Simulation summary

At the r2SCAN level, AuLa8Rh5 (I-4) shows a C16 of -1.2 GPa.

According to r2SCAN, Zr2Ni9Ga (P4/mmm) has a C11 of 273 GPa, a C12 of 148 GPa, a C13 of 155 GPa, a C33 of 265 GPa, a C44 of 115 GPa and a C66 of 104 GPa.

According to r2SCAN, Pd3PtAs8 (R-3) has a C11 of 223 GPa, a C12 of 74.7 GPa, a C13 of 90.6 GPa, a C33 of 207 GPa, a C44 of 90.5 GPa and a C14 of 24.2 GPa.

According to r2SCAN, AgS8Ti4 (C2/m) has a C46 of -1.1 GPa.

According to r2SCAN+rVV10, As9Ba7Ga4 (Pmmn) has a C44 of 12.5 GPa, a C55 of 24.9 GPa and a C66 of 30.6 GPa.

At the r2SCAN+rVV10 level, C30H18O6 (P-1) shows a C44 of 5.2 GPa, a C55 of 3.0 GPa, a C66 of 7.3 GPa, a C14 of 0.9 GPa, a C15 of 0.4 GPa and a C16 of -2.8 GPa.

According to r2SCAN, InPO4·H2O (P-1) has a C11 of 116 GPa, a C12 of 46.7 GPa, a C13 of 5.7 GPa, a C22 of 174 GPa, a C23 of 36.6 GPa and a C33 of 155 GPa.

At the r2SCAN level, Sr2MgGa3Ge4 (P-4m2) shows a C11 of 78.1 GPa, a C12 of 59.4 GPa, a C13 of 35.0 GPa, a C33 of 89.4 GPa, a C44 of 35.3 GPa and a C66 of 15.0 GPa.

At the r2SCAN level, Gd2O14S2Te2Zn (P-1) shows a C44 of 36.8 GPa, a C55 of 37.4 GPa, a C66 of 23.7 GPa, a C14 of 9.1 GPa, a C15 of -10.1 GPa and a C16 of 16.8 GPa.

According to r2SCAN, AuCuPt2Sc4 (R-3m) has a C11 of 188 GPa, a C12 of 104 GPa, a C13 of 96.4 GPa, a C33 of 169 GPa, a C44 of 39.4 GPa and a C14 of -8.9 GPa.

At the r2SCAN+rVV10 level, C8H16N2O6Zn (P21/c) shows a C44 of 11.0 GPa, a C55 of 12.5 GPa, a C66 of 18.7 GPa, a C15 of -11.2 GPa, a C25 of -5.8 GPa and a C35 of -6.2 GPa.

According to r2SCAN, Zr2RuPtSb2 (I-42d) has a C11 of 235 GPa, a C12 of 106 GPa, a C13 of 105 GPa, a C33 of 238 GPa, a C44 of 70.8 GPa and a C66 of 69.6 GPa.

At the r2SCAN+U level, MnSn2F6 (C2/c) shows a C11 of 21.3 GPa, a C12 of 3.6 GPa, a C13 of 2.0 GPa, a C22 of 32.4 GPa, a C23 of 7.4 GPa and a C33 of 26.3 GPa.

According to r2SCAN, BaO3Si (P-1) has a C11 of 113 GPa, a C12 of 43.3 GPa, a C13 of 35.7 GPa, a C22 of 118 GPa, a C23 of 44.9 GPa and a C33 of 128 GPa.

According to r2SCAN+rVV10, pyrargyrite (Ag3S3Sb) has a C11 of 49.7 GPa, a C12 of 31.3 GPa, a C13 of 32.2 GPa, a C33 of 37.8 GPa, a C44 of 9.2 GPa and a C14 of -6.0 GPa. When Ag3S3Sb (R3c) is measured, the C11 is 52.7 GPa (pyrargyrite, single crystal), the C12 is 26.3 GPa (pyrargyrite, single crystal), the C13 is 28 GPa (pyrargyrite, single crystal), the C33 is 35.6 GPa (pyrargyrite, single crystal) and the C44 is 11.6 GPa (pyrargyrite, single crystal).

At the r2SCAN level, CaPd3Ge (P4mm) shows a C11 of 147 GPa, a C12 of 64.4 GPa, a C13 of 96.6 GPa, a C33 of 179 GPa, a C44 of 38.1 GPa and a C66 of 45.7 GPa.